Calculated properties

Formula, Space group, Case, Functional, Mean surface energy [J/m²], Mean tensile surface stress averaged over directions [N/m]
lanthanum silicide La5Si4, "P41212, #92", "(001) facet, outermost layer La, subsurface Si and, on the other side, outermost layer Si, subsurface La", r²SCAN, 0.91, -0.4
LaY2Ni4Zn2, C2/m, "(20-1) surface, ending in La over Y and, on the other side, ending in Y over Ni", r²SCAN, 1.21, 1.5
β-Y5Mg24 (100), -, "outermost layer half a plane of Mg, subsurface Y and, on the other side, outermost layer half a plane of Mg, subsurface 4 Mg", r²SCAN, 0.91, 0.4
La2YB10O19 (001), "C2, #5", "outermost layer O, subsurface O and LaBO2 and, on the other side, outermost layer O, subsurface LaBO2", r²SCAN, 0.60, 2.7